Calculated properties

Task: estimate the r2SCAN meta-GGA result for Al2ZnHf (space group P4/mmm, No. 123).
Answer: shear modulus G 86.8 GPa, tensile modulus 208 GPa, Poisson's ratio 0.20, crystal density 7.56 g/cc, bulk modulus B 116 GPa and universal anisotropic index 0.01

Q: What does r2SCAN meta-GGA give for ordered LiMg1.5Cd0.5Au (space group P-4m2, No. 115)?
A: The Mg–Au nearest-neighbor distance is 2.80 Å, the Li–Cd nearest-neighbor distance is 2.81 Å and the Li–Mg nearest-neighbor distance is 2.81 Å.

Task: estimate the r2SCAN meta-GGA result for GaZnNa2F8 (space group Cmmm, No. 65).
Answer: V/N 12.5 Å3/atom

Q: What does r2SCAN+rVV10 give for Bi3TeBr7 (space group P3m1, No. 156)?
A: The number of 6s electrons per bismuth atom in filled states is 2.0, the occupied Bi 6s band center relative to the valence band maximum is -9.75 eV, the number of 6p electrons per bismuth atom in filled states is 2.1, the number of 5s electrons per tellurium atom in filled states is 1.9, the occupied Te 5s band center relative to the valence band maximum is -9.76 eV and the number of 5p electrons per tellurium atom in filled states is 4.2.

Task: estimate the r2SCAN meta-GGA result for Ga5Au3Ba2 (space group Ibam, No. 72).
Answer: Ba 5d partial density of states at the Fermi level per eV per Ba atom 0.55, Au 5d partial density of states at the Fermi level per eV per Au atom 0.10, Ga 4s partial density of states at the Fermi level per eV per Ga atom 0.051 and Ga 4p partial density of states at the Fermi level per eV per Ga atom 0.48

Q: What does r2SCAN+rVV10 give for C5H11IN2OS (space group P-1)?
A: The magnitude of the S quadrupole coupling constant is 31.5 MHz, the position of the highest-frequency peak in the sulfur NQR spectrum is 17.3 MHz, the V_zz at the I nucleus is 2.99 ×10²¹ V/m², the EFG asymmetry parameter η at the I site is 0.38, the magnitude of the I quadrupole coupling constant is 49.8 MHz and the position of the highest-frequency peak in the iodine NQR spectrum is 14.5 MHz.

Task: estimate the r2SCAN meta-GGA result for Ag2ZnGa5 (space group C2/m).
Answer: intensity reflection coefficient at 450 nm 82 %, intensity reflection coefficient at 550 nm 81 %, intensity reflection coefficient at 633 nm 82 % and intensity reflection coefficient at 650 nm 82 %

Task: estimate the r2SCAN meta-GGA result for Ca3Pd4Sn4 (space group Immm).
Answer: unscreened Drude plasma energy 4.62 eV, lowest unscreened intraband plasma energy over electric-field directions 3.08 eV, lowest plasmon frequency 11.24 eV, plasmonic quality factor −ε_1/ε_2 at 633 nm 0.79, percentage of solar radiation absorbed by an opaque slab 37 % and visible transmittance T_vis at a film thickness of 10 nm 47 %

Q: What does r2SCAN+rVV10 give for C6H6N2O (space group P2_1/c, No. 14)?
A: The V_zz at the O nucleus is -13.7 ×10²¹ V/m², the EFG asymmetry parameter η at the O site is 0.53, the magnitude of the O quadrupole coupling constant is 8.46 MHz and the position of the highest-frequency peak in the oxygen NQR spectrum is 2.42 MHz.

Q: What does HSE06 hybrid DFT give for CuKFr2F6 (space group Fm-3m, No. 225)?
A: The theoretical VBM–CBM gap is 4.26 eV.

Task: estimate the r2SCAN meta-GGA result for LaCo3P2 (space group C2/m).
Answer: formation energy -0.75 eV per atom

Q: What does r2SCAN meta-GGA give for Ti12BaS16 (space group Cm, No. 8)?
A: The Ba 5d partial density of states at the Fermi level per eV per Ba atom is 0.070, the Ti 3d partial density of states at the Fermi level per eV per Ti atom is 0.97 and the S 3p partial density of states at the Fermi level per eV per S atom is 0.071.

Q: What does r2SCAN meta-GGA give for Al12Ga3Ag (space group P4/mmm, No. 123)?
A: The shortest Al–Al bond length is 2.75 Å, the shortest Ga–Ga bond length is 2.75 Å and the Ag–Ga nearest-neighbor distance is 2.77 Å.

Task: estimate the r2SCAN+rVV10 result for Sn2WO5 (space group P21/c).
Answer: elastic stiffness constant C46 -0.2 GPa

Q: What does r2SCAN meta-GGA give for ZrNi4Cu (space group F-43m)?
A: The V_zz at the Zr nucleus is 0.00 ×10²¹ V/m², the V_zz at the Ni nucleus is -1.75 ×10²¹ V/m², the EFG asymmetry parameter η at the Ni site is 0.00, the magnitude of the Ni quadrupole coupling constant is 6.85 MHz, the position of the highest-frequency peak in the nickel NQR spectrum is 3.42 MHz and the V_zz at the Cu nucleus is 0.00 ×10²¹ V/m².

Task: estimate the r2SCAN meta-GGA result for VTi4B6 (space group Cmmm, No. 65).
Answer: V/N 9.8 Å3/atom

Q: What does r2SCAN+rVV10 give for C8H2Cl5N (space group P2_1/m, No. 11)?
A: The V_zz at the N nucleus is -7.81 ×10²¹ V/m², the EFG asymmetry parameter η at the N site is 0.36, the magnitude of the N quadrupole coupling constant is 3.86 MHz and the position of the highest-frequency peak in the nitrogen NQR spectrum is 3.25 MHz.

Q: What does r2SCAN meta-GGA give for Ru2CoW (space group P4/mmm, No. 123)?
A: The absorptive part of the interband relative permittivity at 3 eV is 31 and the absorptive part of the interband relative permittivity at 5 eV is 11.

Q: What does r2SCAN+rVV10 give for HgRaBr4 (space group I4_1/amd, No. 141)?
A: The hole effective mass m_h* in the (001) plane is 3.6 m₀ and the c-axis hole effective mass is 3.8 m₀.

Q: What does r2SCAN meta-GGA give for ZnCo8Hf3 (space group R3m, No. 160)?
A: The average Bader volume per Hf atom is 13.3 Å^3, the average Bader volume per Co atom is 13.1 Å^3 and the average Bader volume per Zn atom is 13.4 Å^3.

Q: What does r2SCAN meta-GGA give for WSc2Si2 (space group P4/mbm, No. 127)?
A: The resistivity–mean free path product along the worst axis is 19.8 ×10⁻¹⁶ Ω m².

Q: What does HSE06 hybrid DFT give for GaCuIrTa (space group F-43m, No. 216)?
A: The theoretical direct gap E_g^dir is 1.76 eV, the theoretical band gap including spin-orbit coupling is 0.96 eV and the theoretical E_g^dir (with SOC) is 1.55 eV.

Task: estimate the r2SCAN meta-GGA result for Sn5In7 (space group Pmm2, No. 25).
Answer: absorptive part of the interband relative permittivity at 3 eV 6.1 and absorptive part of the interband relative permittivity at 5 eV 1.2

Q: What does HSE06 hybrid DFT give for CuV3P4O16 (space group Pm, No. 6)?
A: The theoretical VBM–CBM gap is 1.60 eV.